fluorite-type thulium dihydride | r2SCAN | plasma frequency 5.11 eV | rms Fermi velocity 7.51 ×10⁵ m/s | resistivity times mean free path 14.3 ×10⁻¹⁶ Ω m²
Sr2Rh3Sn in R-3m | r2SCAN | plasma frequency 3.87 eV | rms Fermi velocity 4.60 ×10⁵ m/s | resistivity times mean free path 16.7 ×10⁻¹⁶ Ω m² | lowest plasma frequency 3.51 eV | highest plasma frequency 4.51 eV | resistivity times mean free path along best axis 13.0 ×10⁻¹⁶ Ω m²
CaPd2Si2 in I4/mmm, #139 | r2SCAN | plasma frequency 5.30 eV | rms Fermi velocity 6.07 ×10⁵ m/s | resistivity times mean free path 11.2 ×10⁻¹⁶ Ω m² | lowest plasma frequency 5.17 eV | highest plasma frequency 5.54 eV | resistivity times mean free path along best axis 11.0 ×10⁻¹⁶ Ω m²
ordered PtIn0.5Ga0.5 in Pmmn, #59 | r2SCAN | plasma frequency 6.18 eV | rms Fermi velocity 10.2 ×10⁵ m/s | resistivity times mean free path 14.1 ×10⁻¹⁶ Ω m² | lowest plasma frequency 4.72 eV | highest plasma frequency 7.17 eV | resistivity times mean free path along best axis 10.3 ×10⁻¹⁶ Ω m²
Al3Ge2Mg3Pt in P-62m, #189 | r2SCAN | plasma frequency 4.29 eV | rms Fermi velocity 8.15 ×10⁵ m/s | resistivity times mean free path 23.1 ×10⁻¹⁶ Ω m² | lowest plasma frequency 3.72 eV | highest plasma frequency 5.25 eV | resistivity times mean free path along best axis 17.0 ×10⁻¹⁶ Ω m²
InLa in Cmcm, #63 | r2SCAN | plasma frequency 1.87 eV | rms Fermi velocity 2.21 ×10⁵ m/s | resistivity times mean free path 37.9 ×10⁻¹⁶ Ω m² | lowest plasma frequency 1.67 eV | highest plasma frequency 1.97 eV | resistivity times mean free path along best axis 30.8 ×10⁻¹⁶ Ω m²
H4MnRh3 in Pm-3m, #221 | r2SCAN | plasma frequency 4.43 eV | rms Fermi velocity 4.95 ×10⁵ m/s | resistivity times mean free path 13.9 ×10⁻¹⁶ Ω m² | spin polarisation of current 20 %
LaCoAl4Si2 in P4/mmm | r2SCAN | plasma frequency 3.30 eV | rms Fermi velocity 5.92 ×10⁵ m/s | resistivity times mean free path 28.7 ×10⁻¹⁶ Ω m² | lowest plasma frequency 2.89 eV | highest plasma frequency 3.49 eV | resistivity times mean free path along best axis 26.7 ×10⁻¹⁶ Ω m²